Calculated properties

compound	symmetry	system	functional	result
LiHS	Pmc2_1	neutral Li self-interstitial, 24-atom host supercell	DFT-PBE	theoretical largest spacing between adjacent energy levels near the Fermi level 2.268 eV; theoretical electronic gap between occupied and empty levels 0.000 eV
Ca2SbBr(11-20) surface	P-6m2	7.9-Å-thick slab	AM05	ionisation energy 3.5 eV